DFT results

At the HISS level, the (100) surface of Ti2Te3 (C2/m) (12.0 Å film) (remark: doubtful) shows a calculated lowest direct bandgap of 0.804 eV.
At the HISS level, the (110) surface of Y3Au2Ga (P4/mmm) (5.0 Å film) shows a calculated E_g of 0.0 eV.
At the r2SCAN meta-GGA level, vanadium incorporated on the niobium sublattice in NNbTi₃ (R3̄m, no. 166) (site fraction 1/7) shows a substitution energy of 0.2 eV.
According to r2SCAN meta-GGA, the (010) face of Al₃Sr₂Zn (Cm, no. 8) (9.4 Å thin film) has a surface energy σ of 0.9 J/m².
According to HISS, the (100) surface of Ti4TaN4 (I4/m) (10.0 Å film) has a calculated E_g of 0.0 eV.
At the r2SCAN+D3(BJ) level, a sheet of VPt3S4Se4 (Pm) (2 layers) shows a largest single-site spin moment (m_max) of 1.267 μ_B.
According to SCAN+rVV10, a neutral Se-on-Te antisite (site 3 of 6) in Bi4Sb2Se3Te6 (P3m1) (60-atom cell, from the pure elements) (remark: doubtful: it includes the strain energy of another functional's geometry) has an E_form of -0.1 eV.
According to WC, CsO₅SbSr₂ (Immm, no. 71) has an atomic volume of 17 A^3/atom.
According to HISS, the (11-20) surface of BaPdAs (P-6m2) (4.3 Å film) (remark: doubtful: it includes the strain energy of another functional's geometry) has a surface energy σ of 0.8 J/m².
At the r2SCAN meta-GGA level, the (101) face of As₅Cu₆Sr₂ (I4/mmm, no. 139) (8.2 Å thin film) (remark: doubtful: the cells may differ in a second way, such as a distortion that only some of them made, so their differences needn't come from the stated change) shows a surface energy σ of 0.7 J/m².
According to DD-r2SCANH, Ag₂CuFr₃Sb₂ (C2/m, no. 12) has a calculated E_g of 2.1 eV.
At the r2SCAN+rVV10 level, the (110) face of LiNi₂Si (Fm3̄m, no. 225) (9.7 Å thin film) shows a WF of 4.1 eV.
According to rVV10, a neutral sulfur vacancy in SV₂ (P4/nmm, no. 129) (24-atom supercell, V-rich conditions) has an E_form of 0.7 eV.
According to HSE06 hybrid DFT, the (100) face of F₂HTl (I4/mcm, no. 140) (14.6 Å thin film) has a film thickness (nucleus to nucleus) of 13.08 Å and a closest atom–atom distance of 1.022 Å.
According to r2SCAN meta-GGA, neutral antisite tellurium on the yttrium sublattice in Te₂Y (P4/nmm, no. 129) (periodic cell with 24 atoms) (remark: doubtful: the cell's symmetry or starting geometry may have kept it from a lower structure) has an average nearest-neighbor outward relaxation at the defect site of 0.031 Å and a largest displacement of a host atom of 0.106 Å.
At the GAM level, AsGaSiTe (P3m1, no. 156) shows a calculated lowest direct bandgap of 0.421 eV.